First-principles data

DFT (r2SCAN) gives O-site Br (Br_O) in bixbyite In2O3 (charge state +3) (remark: such values missed their lab check, which had only other elements) a defect-induced change in the 3d binding energy of one indium atom 3.6 Å from the center of the defect (initial-state model, relative to the perfect crystal) of 0.95 eV.
DFT (r2SCAN) gives the Ga self-interstitial (Ga_i) in GaInO4Zn (#10) (host with row-type Ga–Zn order, defect in charge state q = +3) (remark: such values missed their lab check, which had only other elements; metastable, as the same atoms form a lower defect) a defect-induced change in the 3d binding energy of one indium atom 4.0 Å from the center of the defect (initial-state model, relative to the perfect crystal) of 0.99 eV.
DFT (r2SCAN) gives As on In's site in CuAu-I ordered InGaAs2 (P-4m2) (In and Ga in alternate (001) planes (the real alloy is mostly random), charge +2) (remark: such values missed their lab check, which had only other elements; one k-point can split like atoms by about 0.3 eV) a ΔE_B(In 3d) relative to the perfect crystal (initial state, mean of 4 atoms 4.2 Å from the defect centre) of 0.48 eV and a ΔE_B(Ga 2p) relative to the perfect crystal (initial state, mean of 7 atoms 4.2 Å from the defect centre) of 0.51 eV.